Simulation summary

amorphous InGaZnO<sub>4</sub> quenched at 3 K/ps, O atom (bonded to 2 In, 1 Ga and 1 Zn at 1.85 to 2.38 Å), sample 8, generated by quenching, no defect introduced | r²SCAN (remark: such values missed their lab check; a learned potential made the glass) | quadrupole coupling C_Q of ¹⁷O -1.67 MHz | field-gradient asymmetry η 0.14